Simulation summary

According to ωB97X-D3(BJ), gaseous SnMe2(OH)2⁺ (doublet, cation of: dihydroxodimethyltin) has a distance between the central Sn atom and a coordinating C atom of 2.085 angstrom, a distance between the central Sn atom and a coordinating O atom of 2.046 angstrom, an angle C-Sn-C of 137 deg, a smallest C–Sn–O bond angle of 104 deg, a maximum C-Sn-O angle of 111 deg and an angle O-Sn-O of 65 deg.